First-principles data

Within GFN1-xTB (tight binding), beta-gallium oxide (C2/m) (uniaxially strained by +1% along [010]) is found to have an E(ε) − E(0) of 0.510 meV per atom and a longitudinal stress in uniaxial tension (+) or compression (−) of 1.494 GPa.
ordered Hf0.5Ti0.5S2 (P-4m2) was studied in DFT (PBEsol) (remark: doubtful: it includes the strain energy of another functional's geometry), where its E_f equals -1.26 eV atom⁻¹.
CSi3 (Pmma) was studied in WC, where its D(E) averaged from about 0.2 eV below to about 0.2 eV above EF equals 0.127 states/eV per atom.
YScN2 (Cm) was studied in DFT (PBE), where its E_f equals -1.99 eV atom⁻¹.
Within PBE+U, BaInCoO4 (P212121) is found to have a total magnetic moment per atom of 0.00 μ_B/atom.
Within DFT (PBE), CuHfN2 (P3m1) (uniaxially strained by -1.5% along [0001]) is found to have a mean atomic volume of 11.8 Å³ per atom.
ordered Ge0.75Si0.25 (C2/m) was studied in MACE-MPA-0 (machine-learned potential), where its mean atomic volume equals 22.5 Å³ per atom.
Ga2InAl2N5 (R3m) (-1% equibiaxial strain in (0001)) was studied in DFT-LDA, where its εzz (z normal to the (0001) plane) equals 0.350 %.
LiAgMn2O4 (P2/m) (nonmagnetic calculation) was studied in DFT (PBE), where its crystal density equals 5.497 g cm⁻³ and its average nearest-neighbour interatomic distance equals 1.937 Å.
Within MACE-MPA-0 (machine-learned potential), ordered Hf0.5Ti0.5Si2 (Amm2) (-1.2% equibiaxial strain in (010)) is found to have an E(ε) − E(0) of 4.138 meV per atom and an average in-plane stress (tensile positive) of -3.707 GPa.
Within r2SCAN meta-GGA, Zn3InScO6 (R3m) (on the lattice of Zn3InGaO6) is found to have a directionally averaged hole effective mass (harmonic mean) of 1.170 m0.
InBPAs (R3m) was studied in PBE+D3(BJ), where its mean atomic volume equals 19.6 Å³ per atom.
Within MACE-MPA-0+D3(BJ) (machine-learned potential), ZnSn5O6 (Cm) (at 10 GPa) is found to have a mean atomic volume of 14.4 Å³ per atom.
YIn2N3 (Immm) (+1.6% equibiaxial strain in (001)) was studied in PET-OMat-S (machine-learned potential), where its E(ε) − E(0) equals 7.160 meV per atom and its average in-plane stress (tensile positive) equals 5.018 GPa.
RbCdSb (P4/nmm) (biaxially strained by +2.4% in the (001) plane, cell otherwise fixed) was studied in PBE0, where its computed E_gap equals 0.00 eV.
RhAl2 (P4/mmm) was studied in MACE-MPA-0 (machine-learned potential) (remark: without LO-TO splitting), where its highest phonon wavenumber at q = 0 (without LO–TO splitting) equals 341 cm^-1.